DFT results

Compound & Space group & Functional & Formation energy [eV per atom] \\
\hline
PaCa$_{2}$N$_{3}$ & No. 63 & DFT (r2SCAN) & -1.33 \\
Al$_{2}$GeTe & No. 122 & HSE06+D3 & -0.20 \\
CoAlTe & C2/m & r²SCAN+rVV10 & -0.10 \\
Fe$_{3}$GdBaB$_{3}$F & No. 129 & DFT (r2SCAN) & -0.84 \\
V$_{2}$MnO$_{3}$ & No. 12 & DFT (r2SCAN) & -2.13 \\
YB3O6 & Pbcn & r²SCAN+rVV10 & -3.01 \\
ordered GeSe$_{0.75}$S$_{0.25}$ & No. 6 & r²SCAN+D4 & -0.23 \\
Be$_{11}$CaSe$_{12}$ & No. 167 & hybrid DFT (HSE06) & -0.56 \\
Al$_{5}$GeSe$_{4}$ & No. 164 & DFT (r2SCAN) & -0.60 \\
Sc4C2SI & R-3m & DFT (r2SCAN) & -1.23 \\
V$_{5}$PtNa$_{18}$Cl$_{36}$ & No. 3 & hybrid DFT (HSE06) & -1.76 \\
Cu$_{2}$AgLiI$_{4}$ & No. 121 & DFT (r2SCAN) & -0.51 \\
Pd$_{3}$La$_{2}$Na & No. 63 & DFT (r2SCAN) & -0.62 \\
SrMgTe2 & P3m1 & r²SCAN+rVV10 & -1.40 \\
In$_{2}$Ni & No. 70 & DFT (r2SCAN) & -0.16 \\
TmWN3 & C2/c & DFT (r2SCAN) & -1.23 \\
pyrochlore Hf$_{2}$Gd$_{2}$O$_{7}$ & - & BEEF-vdW & -3.54 \\
ZrFe4P12 & Im-3 & DFT (r2SCAN) & -0.46 \\
Ni$_{3}$Co$_{3}$Ti$_{2}$ & No. 47 & DFT (r2SCAN) & -0.31 \\
PbAsO$_{2}$I & No. 9 & HSE06+D3 & -1.03 \\
Ru$_{3}$Y$_{2}$Si & No. 166 & DFT (PBEsol) & -0.53 \\
GaCa & No. 62 & DFT (r2SCAN) & -0.54 \\
In2TeSe2 & R-3m & HSE06+D3 & -0.51 \\
ordered HfTe$_{0.5}$Se$_{1.5}$ & No. 12 & r²SCAN+rVV10 & -1.40 \\